Calculated properties

bare Ge(100) p(2×2) surface with tilted dimers, surface Ge atom (bonded to H and 3 Ge; 0.5 Å below the adsorbate-free surface's top heavy atom) beside reacted H2Se (split into HSe (on Ge) and H (on Ge)), coverage 0.78 × 10¹⁴ cm⁻² by PBEsol ΔSCF on r2SCAN+rVV10 geometries (remark: its lab check passed, but had no case like this; a 3p hole stands in for the 3d one; other products may be lower) => Ge 3d5/2 binding energy (referenced to the vacuum level of the adsorbate-free surface, calibrated to one measured line) 34.01 eV, ΔBE(Ge 3d5/2) vs. the substrate peak 0.18 eV